{"compound": "amorphous SiO2 with 4.1 OH per nm²", "system": "Ge2H6 adsorbed, 1.45 nm² cell, gas at 10 Pa", "method": "transition-state theory on ωB97M-V//r²SCAN+rVV10", "remark": "not checked against measurements; one patch of a glass that a learned potential made; the slab has a lower form", "log10 of the equilibrium fractional coverage by the intact molecule, ignoring reactions (250 °C)": -6.9}